First-principles data

Formula  Space group  System  Theory  Remark  Result
ordered Mg$_{0.6}$Zn$_{0.4}$O  #166  ε$_{biax}$ = -3% in the (0001) plane  DFT-PBE  -  a-axis length 2.940 Å; unit-cell parameter c 37.67 Å; density 5.011 g/cm^3; mean nearest-neighbor separation 2.103 Å; minimum first-shell coordination distance d$_{min}$ of O 2.085 Å; largest O–ligand distance in the first coordination shell 2.140 Å
L12 FeCu$_{3}$  -  -  DFT-r2SCAN  not the ground state  ΔE$_{f}$ 0.22 eV/atom
PbNdZnTaO6  F-43m  at 20 GPa  LAK  -  average volume per atom 11.9 Å³ per atom
HfSSe  -  freestanding sheet, uniaxial ε = +1.6% along the shortest lattice translation  DFT (LDA)  without LO-TO splitting  top zone-centre optical mode 311 cm^-1